r²SCAN with HSE06 band edges gives Mn on the C site in zinc-blende SiC (in the growth that favours it most, with chemical potentials relative to the elements of -0.66 eV for Mn and -0.46 eV for C) (remark: not checked against measurements) an E_form at the VBM (q = +2) of 2.69 eV, an E_form at the VBM (q = +1) of 4.11 eV, an E_form at the VBM (q = 0) of 6.17 eV, an E_form at the VBM (q = -1) of 8.78 eV and a defect formation energy E^f for a mid-gap Fermi level of 4.92 eV.
r²SCAN with HSE06 band edges predicts that B on Si's site in alpha-quartz SiO2 (P3221) (in the growth that favours it most, with chemical potentials relative to the elements of -4.7 eV for B and -6.86 eV for Si) (remark: an unsure finite-size correction; not checked against measurements) has an E_form at the VBM (q = +3) of 2.21 eV.
r²SCAN with HSE06 band edges predicts that aluminum at the niobium position (Al_{Nb}) in ferroelectric LiNbO₃ (in the growth that favours it most, with chemical potentials relative to the elements of -6.7 eV for Al and -7.72 eV for Nb) (remark: not checked against measurements) has an E_form at the VBM (q = +4) of -1.23 eV, an E_form at the VBM (q = +3) of -0.21 eV, an E_form at the VBM (q = +1) of 1.98 eV, an E_form at the VBM (q = -1) of 5.27 eV, an E_form at the VBM (q = -2) of 6.72 eV and a defect formation energy E^f for a mid-gap Fermi level of 1.69 eV.
r²SCAN with HSE06 band edges gives indium at the silicon position (In_{Si}) in α-N₄Si₃ (P31c) (on the 6c site with 4 N neighbours at a mean 1.74 Å, in the growth that favours it most, with chemical potentials relative to the elements of 0 eV for In and -1.6 eV for Si) (remark: not converged with the cell's size; not checked against measurements) an E_form at the VBM (q = +1) of 4.07 eV, an E_form at the VBM (q = -1) of 5.48 eV, an E_form at the VBM (q = -2) of 11.78 eV and a defect formation energy E^f for a mid-gap Fermi level of 2.41 eV.
r²SCAN+rVV10 with HSE06 band edges gives the ruthenium interstitial (Ruᵢ) in wurtzite CdS (P6₃mc) (in the growth that favours it most, with chemical potentials relative to the elements of 0 eV for Ru) (remark: a lower state may be missing; not checked against measurements) an E_form at the VBM (q = +2) of 0.81 eV, an E_form at the VBM (q = +1) of 2.11 eV, an E_form at the VBM (q = 0) of 3.86 eV, an E_form at the VBM (q = -1) of 6.63 eV and a defect formation energy E^f for a mid-gap Fermi level of 3.04 eV.
r²SCAN with HSE06 band edges predicts that tungsten at a substitutional site (W_{Si}) in c-Si (in the growth that favours it most, with chemical potentials relative to the elements of -0.93 eV for W and 0 eV for Si) (remark: not checked against measurements) has an E_form at the VBM (q = +2) of 5.17 eV, an E_form at the VBM (q = 0) of 4.53 eV, an E_form at the VBM (q = -1) of 5.62 eV and a defect formation energy E^f for a mid-gap Fermi level of 4.53 eV.
r²SCAN with HSE06 band edges predicts that the chlorine interstitial (Clᵢ) in Al₇N₈Sc (Cm) (an ordered alloy, in the growth that favours it most, with chemical potentials relative to the elements of -2.15 eV for Cl) (remark: a lower state may be missing; not converged with the cell's size; the host itself is unstable; the chemical potentials are unsure; the guest may have taken a host atom's site; not checked against measurements) has an E_form at the VBM (q = +2) of 3.37 eV.
r²SCAN with HSE06 band edges predicts that rhodium at the aluminum position (Rh_{Al}) in sapphire (Al₂O₃) (in the growth that favours it most, with chemical potentials relative to the elements of 0 eV for Rh and -5.93 eV for Al) (remark: an unsure finite-size correction; not checked against measurements) has an E_form at the VBM (q = +3) of -2.31 eV, an E_form at the VBM (q = -3) of 20.66 eV and an E_form at the VBM (q = -4) of 28.17 eV.
r²SCAN with HSE06 band edges gives gadolinium at the zirconium position (Gd_{Zr}) in orthorhombic perovskite O₃PbZr (Pbam) (in the growth that favours it most, with chemical potentials relative to the elements of -7.91 eV for Gd and -9.04 eV for Zr) (remark: the guest's 4f shell is frozen; not checked against measurements) an E_form at the VBM (q = -1) of 2.14 eV and a defect formation energy E^f for a mid-gap Fermi level of 0.22 eV.
r²SCAN with HSE06 band edges predicts that arsenic at the gallium position (As_{Ga}) in zinc-blende GaP (F4̄3m) (in the growth that favours it most, with chemical potentials relative to the elements of 0 eV for As and -1.05 eV for Ga) (remark: not checked against measurements) has an E_form at the VBM (q = +2) of 0.16 eV, an E_form at the VBM (q = +1) of 0.74 eV, an E_form at the VBM (q = 0) of 1.84 eV, an E_form at the VBM (q = -1) of 3.95 eV, an E_form at the VBM (q = -2) of 6.28 eV and a defect formation energy E^f for a mid-gap Fermi level of 1.84 eV.
r²SCAN with HSE06 band edges predicts that yttrium at the gallium position (Y_{Ga}) in monoclinic Ga₂O₃ (on the 4i site with 6 O neighbours at a mean 2.00 Å, in the growth that favours it most, with chemical potentials relative to the elements of -5.07 eV for Y and -0.17 eV for Ga) (remark: not checked against measurements) has an E_form at the VBM (q = 0) of 1.39 eV and a defect formation energy E^f for a mid-gap Fermi level of 1.39 eV.
r²SCAN with HSE06 band edges + a hydrogenic model with r²SCAN's band mass predicts that P on In's site in bixbyite In2O3 (Ia-3) (on the 24d site with 6 O neighbours at a mean 2.19 Å, in the growth that favours it most, with chemical potentials relative to the elements of -1.35 eV for P and -0.02 eV for In) (remark: not checked against measurements) has an E_form at the VBM (q = +1) of -1.06 eV and an E_form at the VBM (q = 0) of 1.52 eV.
r²SCAN+rVV10 with HSE06 band edges predicts that nickel at the aluminum position (Ni_{Al}) in AlAs₄In₃ (P4̄3m) (an ordered alloy, in the growth that favours it most, with chemical potentials relative to the elements of -0.38 eV for Ni and -0.96 eV for Al) (remark: not converged with the cell's size; not checked against measurements) has an E_form at the VBM (q = +1) of 1.80 eV.
r²SCAN with HSE06 band edges gives interstitial P in tetragonal BaTiO3 (P4mm) (in the growth that favours it most, with chemical potentials relative to the elements of -0.32 eV for P) (remark: the perfect host is probably unstable at 0 K; a lower state may be missing; an unsure finite-size correction; not checked against measurements) an E_form at the VBM (q = +5) of -7.60 eV and a defect formation energy E^f for a mid-gap Fermi level of 0.66 eV.
r²SCAN+rVV10 with HSE06 band edges predicts that ruthenium at the molybdenum position (Ru_{Mo}) in rhombohedral MoS₂ (in the growth that favours it most, with chemical potentials relative to the elements of -2.21 eV for Ru and -2.97 eV for Mo) (remark: not checked against measurements) has an E_form at the VBM (q = +2) of 1.72 eV, an E_form at the VBM (q = +1) of 1.73 eV, an E_form at the VBM (q = 0) of 2.26 eV, an E_form at the VBM (q = -3) of 7.18 eV and a defect formation energy E^f for a mid-gap Fermi level of 2.26 eV.
r²SCAN+rVV10 with HSE06 band edges predicts that molybdenum at the indium position (Mo_{In}) in cubic AsIn (F4̄3m) (in the growth that favours it most, with chemical potentials relative to the elements of -0.35 eV for Mo and -0.43 eV for In) (remark: not checked against measurements) has an E_form at the VBM (q = +3) of 2.52 eV, an E_form at the VBM (q = +1) of 1.65 eV and a defect formation energy E^f for a mid-gap Fermi level of 1.86 eV.
HSE06 predicts that molybdenum at the zirconium position (Mo_{Zr}) in O₂Zr (Pca2₁) (with the pure elements as reservoirs) (remark: a hybrid suits this metal reservoir poorly; not checked against measurements) has an E_form at the VBM (q = -2) of 14.55 eV, an E_form at the VBM (q = -3) of 19.76 eV and an E_form at the VBM (q = -4) of 25.05 eV.
HSE06 gives the ruthenium interstitial (Ruᵢ) in rutile (O₂Ti) (with the pure elements as reservoirs) (remark: a lower state may be missing; a hybrid suits this metal reservoir poorly; not checked against measurements) an E_form at the VBM (q = +1) of -0.17 eV.
r²SCAN+rVV10 with HSE06 band edges gives cobalt at the aluminum position (Co_{Al}) in B3 AlSb (in the growth that favours it most, with chemical potentials relative to the elements of -0.6 eV for Co and -0.47 eV for Al) (remark: not checked against measurements) an E_form at the VBM (q = 0) of 2.29 eV, an E_form at the VBM (q = -1) of 2.51 eV, an E_form at the VBM (q = -2) of 4.17 eV and a defect formation energy E^f for a mid-gap Fermi level of 1.63 eV.
r²SCAN with HSE06 band edges predicts that interstitial Si in wurtzite BeO (P63mc) (in the growth that favours it most, with chemical potentials relative to the elements of 0 eV for Si) (remark: a lower state may be missing; an unsure finite-size correction; not checked against measurements) has an E_form at the VBM (q = +4) of -7.00 eV, an E_form at the VBM (q = +3) of -3.05 eV, an E_form at the VBM (q = +2) of 0.70 eV and a defect formation energy E^f for a mid-gap Fermi level of 10.26 eV.
r²SCAN with HSE06 band edges + a polaron self-interaction correction gives yttrium at the silicon position (Y_{Si}) in zircon (O₄SiZr) (in the growth that favours it most, with chemical potentials relative to the elements of -8.33 eV for Y and -7.11 eV for Si) (remark: not converged with the cell's size; not checked against measurements) an E_form at the VBM (q = 0) of 5.42 eV.
r²SCAN with HSE06 band edges gives the molybdenum interstitial (Moᵢ) in O₆Pb₂TiZr (R3m) (in the growth that favours it most, with chemical potentials relative to the elements of -1.9 eV for Mo) (remark: a lower state may be missing; not checked against measurements) an E_form at the VBM (q = +5) of -5.72 eV, an E_form at the VBM (q = +4) of -3.98 eV, an E_form at the VBM (q = +3) of -2.02 eV, an E_form at the VBM (q = +2) of 0.39 eV, an E_form at the VBM (q = +1) of 3.07 eV and an E_form at the VBM (q = 0) of 6.13 eV.
r²SCAN+rVV10 with HSE06 band edges gives the hydrogen interstitial (Hᵢ) in tellurobismuthite (Bi₂Te₃) (in the growth that favours it most, with chemical potentials relative to the elements of -0.71 eV for H) (remark: a lower state may be missing; not checked against measurements) an E_form at the VBM (q = +1) of 1.16 eV, an E_form at the VBM (q = -1) of 2.47 eV and a defect formation energy E^f for a mid-gap Fermi level of 1.58 eV.
HSE06 predicts that the arsenic interstitial (Asᵢ) in sellaite (F₂Mg) (with the pure elements as reservoirs) (remark: a lower state may be missing; not checked against measurements) has an E_form at the VBM (q = -1) of 14.68 eV, an E_form at the VBM (q = -2) of 22.61 eV and an E_form at the VBM (q = -3) of 31.06 eV.